tetragonal BaTiO3 (P4mm), As on O's site, on the 1b site with 2 Ti neighbours at a mean 2.05 Å by DFT-HSE06 (remark: the perfect host is probably unstable at 0 K) → distance from the As atom to its nearest neighbour, Ti (charge -1) 2.23 Å, displacement of the As atom from the lattice site (charge -1) 0.11 Å